Simulation summary

| Crystal | Symmetry | System | Theory | Result | experimental value |
|---|---|---|---|---|---|
| tetragonal V2Se5 | I4/mmm | - | r2SCAN meta-GGA | cell length a 6.444 Å; c lattice constant 11.52 Å; D_calc 3.450 g/cc; mean nearest-neighbor separation 2.318 Å; minimum first-shell coordination distance d_min of V 2.262 Å; maximum first-shell bond length around vanadium 2.360 Å | - |
| monoclinic Fe3CoB4 | Pm | -1% uniaxial strain along [001] | DFT (PBE) | cell length a 3.979 Å; b 2.983 Å; c lattice constant 5.315 Å; D_calc 7.098 g/cc; mean nearest-neighbor separation 1.962 Å; minimum first-shell coordination distance d_min of B 1.803 Å | - |
| orthorhombic TiTa2NbO8 | Immm | +1% uniaxial strain along [100] | r2SCAN meta-GGA | cell length a 5.974 Å; b 6.779 Å; c lattice constant 6.843 Å; D_calc 7.558 g/cc; mean nearest-neighbor separation 2.012 Å; minimum first-shell coordination distance d_min of Nb 2.030 Å | - |
| orthorhombic TlVO2 | P2_12_12_1 | - | PBE+U | cell length a 5.880 Å; b 5.890 Å; c lattice constant 8.241 Å | - |
| rhombohedral Zr2Ti4NbN7 | R-3m | at 6 GPa | DFT (PBE) | cell length a 3.073 Å; c lattice constant 52.74 Å; D_calc 6.522 g/cc; mean nearest-neighbor separation 2.162 Å; minimum first-shell coordination distance d_min of Zr 2.233 Å; maximum first-shell bond length around zirconium 2.244 Å | - |
| Sn2Ge3Si3 | Cm | +1% uniaxial strain along [100] | DFT (PBE) | cell length a 13.89 Å; b 4.148 Å; c lattice constant 7.189 Å; D_calc 4.393 g/cc; mean nearest-neighbor separation 2.488 Å; minimum first-shell coordination distance d_min of Ge 2.397 Å | - |
| CuFeV2O7 | C2 | +2.4% biaxial strain in the (010) plane | DFT (PBEsol) | cell length a 6.509 Å; b 8.075 Å; c lattice constant 5.140 Å; D_calc 4.229 g/cc; mean nearest-neighbor separation 1.769 Å; minimum first-shell coordination distance d_min of Fe 1.949 Å | - |
| HfMo2N3 | C2/m | - | r2SCAN meta-GGA | cell length a 12.47 Å; b 2.956 Å; c lattice constant 7.633 Å; D_calc 10.76 g/cc; mean nearest-neighbor separation 2.188 Å; angle β between the conventional lattice vectors a and c 115.2 degrees | - |
| monoclinic Ta2WS6 | Cm | +1% biaxial strain in the (001) plane | PBE+D3(BJ) | cell length a 5.696 Å; b 9.867 Å; c lattice constant 6.210 Å; D_calc 7.377 g/cc; mean nearest-neighbor separation 2.434 Å; minimum first-shell coordination distance d_min of S 2.424 Å | - |
| orthorhombic Cd2SnMgO4 | Pmm2 | - | DFT (PBE) | cell length a 3.578 Å; b 7.468 Å; c lattice constant 4.911 Å; D_calc 5.464 g/cc; mean nearest-neighbor separation 2.091 Å; minimum first-shell coordination distance d_min of Sn 2.187 Å | - |
| TbNi5Sn | P63/mmc | - | DFT (PBE) | cell length a 4.868 Å; c lattice constant 19.54 Å | - |
| matlockite (PbFCl) | P4/nmm | -1.5% uniaxial strain along [001] | DFT (PBEsol) | cell length a 4.090 Å; c lattice constant 7.085 Å; D_calc 7.332 g/cc; mean nearest-neighbor separation 2.703 Å; minimum first-shell coordination distance d_min of Pb 2.521 Å; maximum first-shell bond length around lead 2.521 Å | unstrained PbFCl (matlockite, P4/nmm): a = 4.11, c = 7.233 Å, density = 7.16 g/cm³ (calculated from measured cell, X-ray cell) |
| Mg4Zn3O7 | Cm | +3% uniaxial strain along [001] | DFT (PBEsol) | cell length a 13.03 Å; b 2.983 Å; c lattice constant 7.558 Å; D_calc 4.967 g/cc; mean nearest-neighbor separation 2.116 Å; minimum first-shell coordination distance d_min of Mg 2.105 Å | - |
| trigonal CoCuSn2 | P-3m1 | -0.5% biaxial strain in the (11-20) plane | r2SCAN meta-GGA | cell length a 3.988 Å; c lattice constant 5.061 Å; D_calc 8.526 g/cc; mean nearest-neighbor separation 2.554 Å; minimum first-shell coordination distance d_min of Co 2.531 Å; maximum first-shell bond length around cobalt 2.581 Å | - |
| LuScNi12P7 | P-6 | - | DFT (PBE) | cell length a 8.985 Å; c lattice constant 3.624 Å | - |
| trigonal ordered WSe0.25Te1.75 | P3m1 | - | rev-vdW-DF2 | cell length a 3.505 Å; c lattice constant 27.98 Å; D_calc 9.524 g/cc; mean nearest-neighbor separation 2.707 Å | - |
| antifluorite potassium telluride | - | - | DFT (PBE) | cell length a 8.237 Å; D_calc 2.446 g/cc; mean nearest-neighbor separation 3.567 Å; minimum first-shell coordination distance d_min of K 3.567 Å; maximum first-shell bond length around potassium 3.567 Å | a = 8.152 Å (antifluorite), density = 2.52 g/cm³ (fluorite, pycnometric) |
| tetragonal EuSrO2 | P4/mmm | - | DFT (PBE) | cell length a 3.627 Å; c lattice constant 5.142 Å; D_calc 6.669 g/cc; mean nearest-neighbor separation 2.564 Å | - |
| rhombohedral CsPt2Se3 | R-3m | +1% biaxial strain in the (0001) plane | DFT (PBE) | cell length a 7.624 Å; c lattice constant 21.62 Å; D_calc 6.956 g/cc; mean nearest-neighbor separation 2.680 Å; minimum first-shell coordination distance d_min of Pt 2.479 Å; maximum first-shell bond length around platinum 2.562 Å | - |
| tetragonal Ba2TiMoO6 | P4/mmm | - | DFT (PBE) | cell length a 4.026 Å; c lattice constant 8.139 Å; D_calc 6.477 g/cc; mean nearest-neighbor separation 2.176 Å | - |
| rhombohedral Nd3NiAu5 | R-3 | - | DFT (PBE) | cell length a 8.669 Å; c lattice constant 18.58 Å | - |
| α-zirconium | P6_3/mmc | - | DFT (PBE) | cell length a 3.223 Å; c lattice constant 5.174 Å; D_calc 6.511 g/cc; mean nearest-neighbor separation 3.187 Å; minimum first-shell coordination distance d_min of Zr 3.187 Å; maximum first-shell bond length around zirconium 3.223 Å | a = 3.229, c = 5.141 Å (hcp), density = 6.51 g/cm³ (hexagonal, 298 K) |
| orthorhombic Fe3NiB2 | Cmcm | +1% biaxial strain in the (001) plane | r2SCAN meta-GGA | cell length a 7.181 Å; b 7.338 Å; c lattice constant 4.148 Å; D_calc 7.532 g/cc; mean nearest-neighbor separation 2.139 Å; minimum first-shell coordination distance d_min of Fe 2.180 Å | - |
| CaF2-type nickel disilicide | - | at 1.5 GPa | DFT (PBE) | cell length a 5.426 Å; D_calc 4.776 g/cc; mean nearest-neighbor separation 2.350 Å; minimum first-shell coordination distance d_min of Si 2.350 Å; maximum first-shell bond length around silicon 2.350 Å; volume change -1.024 % | NiSi2 (C1 (CaF2 type), Fm-3m) at ambient pressure: a = 5.41 Å; NiSi2 (C1, Fm-3m) at ambient pressure: density = 4.859 g/cm³ (X-ray) |